Relaxed structures from a DFT study of Ge on Si's site next to Si on N's site in Si3N4 (P63/m)

They can include metastable forms, forms that only their symmetry keeps from distorting, and reference structures, such as a clean host or a free molecule. Many lattices were held, and may come from another functional. Learned potentials proposed many of the starting structures, and made any amorphous part.

A supercell with the defect (1 Ge, 47 N and 36 Si atoms, charge +2, net moment 1 μB), relaxed in r2SCAN:
84
Lattice="3.8027 -6.5865 -5.8122 3.8027 6.5865 -5.8122 7.6055 0 5.8122" pbc="T T T"
N 6.243 -2.039 -9.482
N 10.002 -0.2 -9.443
Si 5.39 -1.516 -8.003
Si 10.048 -1.149 -7.986
N 5.244 0.204 -7.979
Si 7.409 2.705 -7.976
N 6.232 -1.968 -6.556
Si 7.813 -2.672 -6.536
N 10.045 -0.21 -6.527
Si 5.228 1.143 -6.527
Si 9.814 1.515 -6.537
N 6.59 2.199 -6.538
N 5.175 -4.56 -5.076
Si 3.601 -3.811 -5.08
N 11.337 -2.292 -5.083
N 8.63 -2.188 -5.085
N 3.809 -2.124 -5.095
Si 5.419 -1.503 -5.091
Si 10.021 -1.156 -5.085
Ge 14.392 -0.049 -5.081
N 5.244 0.212 -5.084
N 8.98 1.96 -5.089
Si 7.403 2.675 -5.083
N 4.869 4.376 -5.085
N 7.62 4.386 -5.075
Si 6.261 5.44 -5.084
Si 6.006 -5.054 -3.627
N 7.6 -4.396 -3.626
N 2.777 -4.315 -3.632
Si 7.814 -2.68 -3.63
N 6.235 -1.974 -3.637
N 10.038 -0.206 -3.641
Si 5.209 1.136 -3.633
Si 12.808 1.19 -3.599
Si 9.822 1.518 -3.65
N 3.823 2.183 -3.636
N 6.589 2.176 -3.633
N 11.413 2.196 -3.633
Si 4.099 3.874 -3.615
N 10.036 4.612 -3.619
N 5.171 -4.621 -2.173
Si 11.192 -3.9 -2.183
N 3.801 -2.17 -2.178
N 8.632 -2.182 -2.183
N 11.406 -2.186 -2.207
Si 5.402 -1.525 -2.184
Si 2.423 -1.129 -2.179
Si 10.016 -1.148 -2.184
N 5.187 0.189 -2.195
N 8.992 1.978 -2.191
Si 7.393 2.654 -2.188
N 4.836 4.421 -2.17
Si 9.189 5.046 -2.168
N 7.607 4.368 -2.147
Si 8.989 -5.414 -0.752
Si 9.854 1.524 -0.779
N 6.574 2.09 -0.753
N 7.605 -4.396 -0.721
N 10.379 -4.336 -0.717
Si 7.82 -2.67 -0.726
N 6.236 -1.975 -0.729
N 2.379 -0.186 -0.719
N 9.955 -0.181 -0.721
Si 5.136 1.114 -0.743
Si 2.204 1.544 -0.709
N 3.797 2.2 -0.735
N 11.438 2.175 -0.732
Si 11.706 3.869 -0.743
N 10.047 4.533 -0.692
N 8.627 -2.169 0.725
Si 5.405 -1.533 0.728
Si 10.009 -1.131 0.725
N 5.182 0.187 0.718
N 9.038 2.22 0.723
Si 7.214 2.599 0.723
Si 9.186 4.077 0.725
Si 7.819 -2.664 2.172
N 9.946 -0.172 2.166
Si 5.137 1.111 2.179
Si 9.845 1.533 2.228
N 6.57 2.098 2.204
N 8.631 -2.159 3.626
N 5.204 0.177 3.633
N 8.979 1.997 3.639

A supercell with the defect (1 Ge, 47 N and 36 Si atoms, charge +2, net moment 1 μB), relaxed in HSE06:
84
Lattice="3.8027 -6.5865 -5.8122 3.8027 6.5865 -5.8122 7.6055 0 5.8122" pbc="T T T"
N 6.245 -2.035 -9.485
N 10.002 -0.199 -9.444
Si 5.389 -1.518 -8.004
Si 10.05 -1.148 -7.987
N 5.24 0.203 -7.977
Si 7.408 2.706 -7.977
N 6.233 -1.969 -6.557
Si 7.815 -2.673 -6.536
N 10.045 -0.208 -6.528
Si 5.226 1.142 -6.525
Si 9.815 1.518 -6.536
N 6.589 2.199 -6.539
N 5.174 -4.562 -5.075
Si 3.599 -3.813 -5.081
N 11.337 -2.294 -5.085
N 8.631 -2.19 -5.084
N 3.809 -2.125 -5.097
Si 5.419 -1.505 -5.092
Si 10.021 -1.156 -5.086
Ge 14.399 -0.052 -5.077
N 5.242 0.211 -5.083
N 8.979 1.963 -5.088
Si 7.401 2.677 -5.083
N 4.868 4.381 -5.084
N 7.619 4.387 -5.076
Si 6.263 5.442 -5.085
Si 6.006 -5.052 -3.625
N 7.601 -4.397 -3.624
N 2.779 -4.323 -3.632
Si 7.815 -2.681 -3.629
N 6.236 -1.975 -3.638
N 10.038 -0.204 -3.643
Si 5.208 1.135 -3.633
Si 12.804 1.191 -3.595
Si 9.821 1.521 -3.649
N 3.823 2.184 -3.636
N 6.587 2.177 -3.633
N 11.411 2.198 -3.632
Si 4.1 3.874 -3.615
N 10.036 4.612 -3.62
N 5.171 -4.619 -2.171
Si 11.191 -3.9 -2.184
N 3.801 -2.169 -2.179
N 8.633 -2.181 -2.181
N 11.406 -2.186 -2.21
Si 5.403 -1.527 -2.185
Si 2.425 -1.127 -2.181
Si 10.017 -1.147 -2.185
N 5.187 0.188 -2.194
N 8.99 1.978 -2.19
Si 7.39 2.655 -2.187
N 4.837 4.421 -2.169
Si 9.189 5.045 -2.168
N 7.608 4.368 -2.146
Si 8.987 -5.414 -0.753
Si 9.855 1.526 -0.779
N 6.57 2.092 -0.754
N 7.606 -4.395 -0.718
N 10.382 -4.344 -0.718
Si 7.822 -2.67 -0.725
N 6.237 -1.976 -0.729
N 2.38 -0.185 -0.72
N 9.958 -0.18 -0.722
Si 5.134 1.113 -0.743
Si 2.203 1.546 -0.709
N 3.796 2.199 -0.735
N 11.438 2.176 -0.73
Si 11.707 3.869 -0.743
N 10.049 4.534 -0.692
N 8.629 -2.169 0.726
Si 5.406 -1.534 0.727
Si 10.012 -1.131 0.724
N 5.183 0.187 0.719
N 9.037 2.221 0.722
Si 7.211 2.601 0.723
Si 9.187 4.073 0.723
Si 7.821 -2.664 2.174
N 9.949 -0.17 2.165
Si 5.136 1.11 2.18
Si 9.846 1.535 2.228
N 6.568 2.099 2.204
N 8.633 -2.159 3.626
N 5.202 0.176 3.634
N 8.979 1.999 3.639

A supercell with the defect (1 Ge, 47 N and 36 Si atoms, charge +2, net moment 1 μB), relaxed in PBEsol:
84
Lattice="3.8027 -6.5865 -5.8122 3.8027 6.5865 -5.8122 7.6055 0 5.8122" pbc="T T T"
N 6.262 -2.031 -9.482
N 10.004 -0.186 -9.442
Si 5.397 -1.53 -8.003
Si 10.062 -1.134 -7.984
N 5.238 0.19 -7.985
Si 7.386 2.705 -7.98
N 6.243 -1.98 -6.556
Si 7.831 -2.675 -6.536
N 10.053 -0.193 -6.526
Si 5.212 1.131 -6.534
Si 9.807 1.533 -6.537
N 6.567 2.203 -6.539
N 5.161 -4.556 -5.077
Si 3.579 -3.813 -5.081
N 11.342 -2.278 -5.081
N 8.649 -2.191 -5.084
N 3.81 -2.126 -5.096
Si 5.425 -1.518 -5.092
Si 10.03 -1.14 -5.083
Ge 14.459 -0.067 -5.081
N 5.236 0.2 -5.086
N 8.965 1.969 -5.089
Si 7.383 2.678 -5.084
N 4.877 4.395 -5.085
N 7.62 4.386 -5.075
Si 6.276 5.457 -5.085
Si 5.998 -5.038 -3.625
N 7.599 -4.397 -3.626
N 2.758 -4.325 -3.635
Si 7.831 -2.684 -3.629
N 6.246 -1.985 -3.638
N 10.043 -0.19 -3.639
Si 5.194 1.124 -3.635
Si 12.797 1.155 -3.626
Si 9.815 1.536 -3.649
N 3.818 2.185 -3.639
N 6.567 2.181 -3.633
N 11.414 2.192 -3.634
Si 4.116 3.874 -3.613
N 10.048 4.598 -3.618
N 5.156 -4.612 -2.172
Si 11.17 -3.899 -2.18
N 3.8 -2.171 -2.18
N 8.649 -2.184 -2.183
N 11.407 -2.186 -2.206
Si 5.409 -1.542 -2.184
Si 2.433 -1.116 -2.182
Si 10.027 -1.136 -2.183
N 5.179 0.175 -2.195
N 8.979 1.992 -2.192
Si 7.374 2.659 -2.187
N 4.853 4.425 -2.167
Si 9.199 5.033 -2.168
N 7.61 4.37 -2.144
Si 9.841 1.538 -0.777
N 6.56 2.088 -0.754
Si 8.978 -5.448 -0.725
N 7.606 -4.4 -0.72
N 10.361 -4.347 -0.712
Si 7.839 -2.679 -0.727
N 6.248 -1.988 -0.729
N 2.38 -0.171 -0.721
N 9.954 -0.17 -0.721
Si 5.126 1.101 -0.741
Si 2.197 1.562 -0.712
N 3.797 2.2 -0.735
N 11.431 2.176 -0.731
Si 11.723 3.867 -0.745
N 10.066 4.54 -0.691
N 8.643 -2.172 0.724
Si 5.415 -1.549 0.729
Si 10.018 -1.122 0.724
N 5.177 0.173 0.721
N 9.025 2.226 0.723
Si 7.196 2.614 0.725
Si 9.197 4.082 0.726
Si 7.838 -2.673 2.172
N 9.946 -0.16 2.164
Si 5.127 1.097 2.185
Si 9.833 1.547 2.225
N 6.555 2.096 2.207
N 8.647 -2.158 3.623
N 5.199 0.163 3.64
N 8.967 2.011 3.638

A supercell with the defect (1 Ge, 47 N and 36 Si atoms, charge +2, net moment 1 μB), relaxed in RPBE:
84
Lattice="3.8027 -6.5865 -5.8122 3.8027 6.5865 -5.8122 7.6055 0 5.8122" pbc="T T T"
N 6.259 -2.031 -9.481
N 10.001 -0.188 -9.443
Si 5.395 -1.527 -8.004
Si 10.059 -1.136 -7.985
N 5.242 0.192 -7.992
Si 7.388 2.704 -7.981
N 6.242 -1.974 -6.556
Si 7.828 -2.672 -6.536
N 10.05 -0.196 -6.526
Si 5.216 1.131 -6.538
Si 9.806 1.529 -6.538
N 6.571 2.2 -6.541
N 5.162 -4.555 -5.076
Si 3.581 -3.809 -5.081
N 11.341 -2.276 -5.081
N 8.644 -2.186 -5.084
N 3.809 -2.121 -5.096
Si 5.426 -1.513 -5.092
Si 10.027 -1.14 -5.083
Ge 14.472 -0.061 -5.083
N 5.243 0.203 -5.089
N 8.963 1.961 -5.089
Si 7.385 2.675 -5.085
N 4.876 4.39 -5.085
N 7.621 4.384 -5.075
Si 6.274 5.453 -5.085
Si 9.815 1.532 -3.65
Si 5.999 -5.04 -3.625
N 7.6 -4.396 -3.624
N 2.758 -4.322 -3.637
Si 7.828 -2.682 -3.629
N 6.245 -1.979 -3.638
N 10.041 -0.193 -3.639
Si 5.198 1.124 -3.635
Si 12.799 1.155 -3.636
N 3.819 2.182 -3.638
N 6.572 2.177 -3.633
N 11.413 2.19 -3.638
Si 4.112 3.872 -3.613
N 10.047 4.603 -3.618
N 5.155 -4.617 -2.173
Si 11.173 -3.9 -2.178
N 3.799 -2.17 -2.18
N 8.643 -2.18 -2.183
N 11.405 -2.186 -2.205
Si 5.408 -1.539 -2.183
Si 2.429 -1.117 -2.181
Si 10.022 -1.137 -2.183
N 5.184 0.177 -2.194
N 8.979 1.986 -2.193
Si 7.377 2.657 -2.187
N 4.848 4.428 -2.167
Si 9.198 5.037 -2.167
N 7.609 4.369 -2.145
Si 9.841 1.536 -0.778
N 6.567 2.082 -0.752
Si 8.979 -5.448 -0.716
N 7.605 -4.401 -0.718
N 10.361 -4.344 -0.712
Si 7.835 -2.678 -0.727
N 6.247 -1.983 -0.729
N 2.376 -0.173 -0.72
N 9.946 -0.172 -0.721
Si 5.13 1.102 -0.74
Si 2.199 1.559 -0.711
N 3.799 2.2 -0.734
N 11.432 2.173 -0.733
Si 11.719 3.865 -0.746
N 10.064 4.541 -0.692
N 8.637 -2.169 0.724
Si 5.414 -1.546 0.729
Si 10.013 -1.122 0.725
N 5.18 0.175 0.723
N 9.026 2.222 0.723
Si 7.2 2.612 0.726
Si 9.195 4.084 0.726
Si 7.835 -2.673 2.172
N 9.937 -0.162 2.165
Si 5.13 1.099 2.189
Si 9.833 1.544 2.227
N 6.563 2.09 2.207
N 8.642 -2.155 3.624
N 5.203 0.166 3.645
N 8.967 2.007 3.64
